Computed values

LDA on r2SCAN+rVV10 geometries predicts that a free-standing (111) film of 6 cation layers cut from polar orthorhombic (Pca21) HfO2 (polar axis c, with 1 × (OH⁻ added on the positive face and H⁺ added on the negative face), doped with 1 Si for Hf per 45 Å² cell, dopants in the outermost cation layer at the polarization's positive face) (remark: the same calculation in r2SCAN+rVV10 missed its lab check) has an E$_{seg}$ (vs. middle of the slab, negative = favorable) of -1.306 eV per Si.